DFT results

compound	space group	functional	result
intermetallic Sr3In4Pb	Cmcm	r²SCAN+rVV10	transport spin polarization (negative if minority spins dominate) 0.0 %; Fermi velocity (RMS average) 4.77 10⁵ m/s; minimum plasma frequency over all directions 1.34 eV; resistivity scaling figure of merit ρ0 × λ 76.8 10⁻¹⁶ Ω m²; ρ0λ along the optimal transport axis 51.2 10⁻¹⁶ Ω m²; ρ × λ (worst-case axis) 138.8 10⁻¹⁶ Ω m²
lithium magnesium palladium germanide Li3MgPd2Ge2	R3m	DFT (r2SCAN)	volumetric mass density 5.83 g cm⁻³; signed distance to the hull of all other phases (positive above) 3 meV atom⁻¹; crystal binding energy relative to isolated atoms 3.34 eV atom⁻¹; D(EF) 0.31 per eV per atom